formula  symmetry  case  functional  remark  surface formation energy [J m⁻²]  experimental value
(010) monoclinic TiMoSi₂ surface  P2₁/m  t_film = 9.9 Å  PET-OMAD-S (machine-learned potential)  -  2.22  -
Ti2TaAl3  Pmmm  (110) surface, 4.6 Å film  optB86b-vdW  doubtful: it includes the strain energy of another functional's geometry  2.04  -
(0001) beta-Si₃N₄ surface  P6₃/m  t_film = 5.8 Å  vdW-DF-C09  doubtful: it includes the strain energy of another functional's geometry  3.11  Si3N4 (phase not stated): mean surface energy 1.8 J/m² (clean powder surface)
(100) tetragonal TiMoN surface  I4̄m2  t_film = 8.5 Å  r²SCAN  doubtful: it includes the strain energy of another functional's geometry  1.96  -
(100) tetragonal In₃NAs₂ surface  I4̄m2  t_film = 4.1 Å  GGA-PBE  doubtful: it includes the strain energy of another functional's geometry  0.41  -
(010) monoclinic In₂Te₂S surface  Cm  t_film = 6.4 Å  r2SCAN+SOC  doubtful: it includes the strain energy of another functional's geometry  0.33  -
(101̄0) InN surface  -  t_film = 12.4 Å  PET-OMat-S (machine-learned potential)  -  1.19  -
(111) beta1-Ni₃Si surface  -  t_film = 10.0 Å  GGA-PBE  doubtful: it includes the strain energy of another functional's geometry  1.88  -
(001) cubic Fe surface  Fm3̄m  t_film = 10.3 Å  GGA-PBEsol  doubtful  3.79  Fe (phase not stated): mean surface energy 1.95 J/m² (crystal-vapour)
(010) orthorhombic TiTaGe₂ surface  Amm2  t_film = 4.5 Å  PET-OMat-S (machine-learned potential)  doubtful  1.39  -
(112̄0) WC-type NbN surface  -  t_film = 8.8 Å  GGA-PBE  doubtful: it includes the strain energy of another functional's geometry  3.04  -
(112̄0) trigonal Cs₂PtC₂ surface  P3̄m1  t_film = 11.5 Å  PW91  doubtful: it includes the strain energy of another functional's geometry  0.24  -
Mn2GaAl  Pmmm  (110) surface, 10.9 Å film  PET-OMat-S (machine-learned potential)  -  1.41  -
(101̄0) rhombohedral NiMn surface  R3̄m  t_film = 7.7 Å  r²SCAN  doubtful  3.06  -
sinoite (Si₂N₂O)  -  (110) surface, t_film = 4.7 Å  GGA-PBE  doubtful: it includes the strain energy of another functional's geometry  1.76  -
(010) orthorhombic B₃SbAs₂ surface  Imm2  t_film = 20.9 Å  GGA-PBEsol  -  1.70  -